Computed values

compound  space group  theory  remark  energy of mixing from BiGaO3 and SbGaO3 in the Cm structure [meV/atom]
BiSbGa2O6  #8  r²SCAN  doubtful: the cell and its end members may not have kept one structure  7.143